First-principles data

Formula; Symmetry; Theory; Remark; Maximum zone-center phonon frequency (no LO-TO splitting) [1/cm]
AsB₂P; #156; DFT (PBEsol); without LO-TO splitting; 762
C₁₀H₄N₂S₂; #2; HSE06+D3(BJ); without LO-TO splitting; 3240
Cd₂S₂SeZn; #156; DFT (LDA); without LO-TO splitting; 318
KBaSb; P-62m; PET-OMat-S (machine-learned potential); without LO-TO splitting; 147